DFT results

Hf$_3$ZrSb$_2$As$_2$ in P$\bar{6}$m2, No. 187 by optPBE-vdW (remark: doubtful: it includes the strain energy of another functional's geometry) => energy relative to the P3m1 order -0.008 meV/atom
ordered W$_{0.75}$Mo$_{0.25}$S$_2$ in Imm2, No. 44, at 2 GPa by rev-vdW-DF2 (remark: doubtful) => mean electron mass 0.53 m_e
Mn$_2$HfTeO$_8$ in Cmmm, No. 65 by DFT (PBEsol) => density 6.806 g/cm³, mean distance to the nearest neighbour 1.941 Å, lattice constant a 6.504 Å, lattice constant b 6.561 Å, lattice constant c 6.221 Å, mean distance from the Te site to its 6 nearest neighbours 2.096 Å
La$_2$PbI$_2$ in R$\bar{3}$m, No. 166, under biaxial strain of +0.5% in the (001) plane by r²SCAN+rVV10 => hole mass (harmonic mean over directions) 0.626 m_e, energy relative to the unstrained cell 0.336 meV/atom, mean in-plane stress, positive in tension 0.319 GPa
NiCuAl$_2$ in P4/mmm, No. 123, (001)-plane biaxial strain: +2%, cell clamped out of plane by DFT (PBEsol) (remark: doubtful) => mean in-plane stress, positive in tension 5.847 GPa
HfNi$_7$ in P$\bar{6}$m2, No. 187 by DFT (PBEsol) => volume 11.5 Å³/atom
ScBi$_3$Sb$_2$Se$_9$ in P3m1, No. 156 by MACE-MPA-0+D3(BJ) (machine-learned potential) => shear modulus (Hill average) 17.16 GPa, Young's modulus (Hill average) 44.74 GPa, elastic constant C11 72.43 GPa, elastic constant C12 27.84 GPa, elastic constant C13 25.29 GPa, elastic constant C33 47.89 GPa
NaNCO in R3m, +2.4% biaxial strain in the (0001) plane, other dimensions held by DFT (PBEsol) => theoretical smallest direct gap 4.516 eV
Al$_3$Te$_2$Se$_2$ in C2/m, No. 12 by DFT (PBEsol) => energy of formation -0.51 eV/atom
TiCu$_3$Al$_8$ in C222, No. 21, at 12 GPa by TASK => density of states within about 0.4 eV of the Fermi level 0.312 states/eV per atom
NbPtS4 in P2/m by GFN1-xTB (tight binding) (remark: doubtful: it relaxed to a cell whose proportions differ from the given one's by over 8%) => volume 16.3 Å³/atom
Ti5Ru6 in Immm, +2% biaxial strain in the (100) plane, other dimensions held by r2SCAN meta-GGA => density of states within about 0.4 eV of the Fermi level 0.688 states/eV per atom, energy relative to the unstrained cell 15.05 meV/atom, mean in-plane stress, positive in tension 8.368 GPa